Computed values

At the r2SCAN+rVV10 level, LiPbCl3 (Pnma, no. 62) shows a magnetic moment of 0.00 μB per atom.
At the r2SCAN level, BaSrTaMoO6 (P4/nmm) shows a magnetic moment of 0.00 μB per atom.
At the PBE level, Zr3Pb (Pm-3m, no. 221) shows a magnetic moment of 0.00 μB per atom.
According to r2SCAN+rVV10, K3TiS4 (P3, no. 143) has a magnetic moment of 0.00 μB per atom.
At the r2SCAN+U level, Mn7O8 (I4/mmm, no. 139) shows a magnetic moment of 0.00 μB per atom.
At the r2SCAN+rVV10 level, La2Mn2O3Se2 (I4/mmm, no. 139) shows a magnetic moment of 0.00 μB per atom.
At the HSE06 level, Ba3Si2O7 (R3m) shows a magnetic moment of 0.00 μB per atom.
According to r2SCAN+D4, trichloroisocyanuric acid (Cmcm, no. 63) has a magnetic moment of 0.00 μB per atom.
At the r2SCAN level, FeGa3O6 (Cm) shows a magnetic moment of 0.00 μB per atom.
According to r2SCAN+rVV10, In5S5Cl (P21/m) has a magnetic moment of 0.00 μB per atom.
According to PBE, trimanganese carbide (Pnma, no. 62) has a magnetic moment of 0.00 μB per atom.
At the r2SCAN+rVV10 level, Ag3FeI6 (R-3, no. 148) shows a magnetic moment of 0.00 μB per atom.